Crystal; Symmetry; Functional; Remark; Total magnetic moment per atom [μB per atom]
β-SnF2; #19; r²SCAN; -; 0.00
Y2MgNi2; P4/mbm; r²SCAN; -; 0.00
cubic Rh2ZnGe; #225; r²SCAN; -; 0.00
trigonal ScZr3In2N2; #156; r²SCAN; -; 0.00
monoclinic Mg2SbN3; #15; r²SCAN; -; 0.00
trigonal Tm2O2S; #164; r²SCAN; 4f moments left out; 0.00
BiNiSe2; P4/nmm; r²SCAN; the magnetic order is undecided; 0.00
orthorhombic YB2C2; #47; r²SCAN; -; 0.00
tetragonal LiBaBiTe; #139; r2SCAN+rVV10; -; 0.00
cubic CaRhH3; #221; GGA-PBEsol; -; 0.00
hexagonal BaIr3Zn2; #191; GGA-PBE; -; 0.00
orthorhombic BaF2; Pnma; r²SCAN; -; 0.00
orthorhombic KH3TeO4; #33; r2SCAN+rVV10; -; 0.00
KNaTiO3; C2/c; HSE; -; 0.00
hexagonal WCoP2; #194; r²SCAN; -; 0.00
tetragonal RbBiF4; #123; r²SCAN; -; 0.00